Computed values

| Formula | Space group | Theory | Remark | Result |
|---|---|---|---|---|
| Ca<sub>3</sub>AuZn | No. 12 | DFT (r2SCAN) | - | colour CIELAB (L*) 87; colour CIELAB (a*) -3; colour CIELAB (b*) 8; colour CIELAB (C*) 9 |
| YPt<sub>7</sub>Sb<sub>2</sub> | No. 139 | DFT (r2SCAN) | metallic, and in good metals electrons carry most of the heat | bulk over shear modulus 2.95; longitudinal sound speed 4.09 km/s; transverse sound speed 1.98 km/s; mean sound speed 2.22 km/s; Debye temperature 250 K; minimum lattice thermal conductivity 0.64 W/(m K) |